According to DFT (r2SCAN), an orthorhombic Ag3AsSe4(110) slab (No. 31) has a surface energy of 0.20 J/m2.
According to DFT (r2SCAN), an orthorhombic Ca2NbO4(101) slab (No. 55) has a surface energy of 0.96 J/m2.